Computed values

Crystal  Case  Method  Remark  log10 of the forward rate constant from the adsorbed state (s⁻¹) at 250 °C
Cu2O(100) model of the Cu native oxide, with 5.6 bridging OH sites per nm²  reaction HfCl4 → HfCl3* + Cl* at a full inhibitor layer of 3-hexyne (bound by hexyne + H* → C6H11*; 2.8 per nm²), less one molecule per cell,, A = 1.43 nm², P = 10 Pa  transition-state theory on optB88-vdW//r2SCAN+rVV10  not checked against measurements; from a constrained structure, not a true saddle; with estimated vibrations  11.1
amorphous SiO2 with 4.1 OH/nm²  reaction O-H* + Ru(EtCp)(dmpd) → O-Ru(EtCp)* + Hdmpd (Ru(EtCp)(dmpd) = (2,4-dimethylpentadienyl)(ethylcyclopentadienyl)ruthenium) at a full inhibitor layer of butylphosphonic acid (bound by BuPO3H2 + OH* → PC4H10O3* + H2O; 3.4 per nm²), A = 1.45 nm², P = 10 Pa  transition-state theory on ωB97M-V//r2SCAN+rVV10  not checked against measurements; from a constrained structure, not a true saddle; one patch of a glass that a learned potential made; the slab has a lower form; with estimated vibrations  -19.0
amorphous Al2O3 with 7.2 OH/nm²  reaction O-[C3H9Si]* + AlMe3 → O-AlMe2* + [C3H9Si]Me (AlMe3 = trimethylaluminium) at a full inhibitor layer of (dimethylamino)trimethylsilane (bound by SiMe3(NMe2) + H* → SiC3H9* + C2H7N; 2.7 per nm²), A = 1.11 nm², P = 10 Pa  transition-state theory on HSE06-D3(BJ)//r2SCAN+rVV10  not checked against measurements; one patch of a glass that a learned potential made; the slab has a lower form; with estimated vibrations  -0.8
a-Si3N4 with an areal density of 4.3 per nm² for NH2 and 4.3 per nm² for NH  reaction N-H* + PH3 → N-PH2* + H2, A = 1.16 nm², P = 10 Pa  transition-state theory on optB88-vdW//r2SCAN+rVV10  r2SCAN+rVV10 missed its lab check on sticking probabilities; its edge-sharing tetrahedra may be unusually reactive; one patch of a glass that a learned potential made; the slab has a lower form  -10.8
bare W(110) slab  reaction Hf(NMe2)4 → Hf(NMe2)3* + NMe2* (Hf(NMe2)4 = tetrakis(dimethylamido)hafnium) at a full inhibitor layer of butylamine (bound by BuNH2 → C4H10N* + ½ H2; 6.1 per nm²), A = 1.48 nm², P = 10 Pa  transition-state theory on optB88-vdW//r2SCAN+rVV10  not checked against measurements; a surface atom is drawn up, over an unknown barrier; from a constrained structure, not a true saddle; with estimated vibrations  -83.2
H-passivated Si(100)-2×1 with each dimer atom bonded to one H  reaction Hf(NEtMe)4 → Hf(NEtMe)3* + NEtMe* (opening one of the surface's Si-Si bonds; Hf(NEtMe)4 = tetrakis(ethylmethylamido)hafnium), A = 1.18 nm², P = 10 Pa  transition-state theory on HSE06-D3(BJ)//r2SCAN+rVV10  r2SCAN+rVV10 missed its lab check on sticking probabilities; crowded by its periodic images; with estimated vibrations  0.1
Cl/Si0.5Ge0.5(100)-(2×1) (two Cl per dimer, one on each atom)  reaction Ge2H6 → GeH2(GeH3)* + H*, A = 1.22 nm², P = 10 Pa  transition-state theory on ωB97M-V//r2SCAN+rVV10  r2SCAN+rVV10 missed its lab check on sticking probabilities; a lower, reacted state exists; one random arrangement of the alloy; with estimated vibrations  -6.4
amorphous HfO2 with 6.7 OH/nm²  reaction Si(nPr)(OMe)3 → Si(nPr)(OMe)2* + OMe* (with further changes of bonds; Si(nPr)(OMe)3 = trimethoxy(propyl)silane), A = 1.19 nm², P = 10 Pa  transition-state theory on rev-vdW-DF2//r2SCAN+rVV10  this method missed its lab check on sticking probabilities; a lower path may exist; one patch of a glass that a learned potential made; with estimated vibrations  3.5